Simulation summary

formula, case, functional, remark, "E_HOMO − E_HOMO(polar Pca2_1 phase), anion-aligned [eV]", "E_CBM − E_CBM(polar Pca21 phase), aligned at the anions [eV]"
dual cation-doped m-ZrO2 (P21/c) with La on 6.25% and Ce on 3.12% of cation sites and charge-compensating vacancies on 1.56% of O sites, "σ = 0, single SQS configuration, Zr29La2CeO63", HSE06 on r²SCAN+rVV10 geometries, not checked against measurements, -0.02, -0.33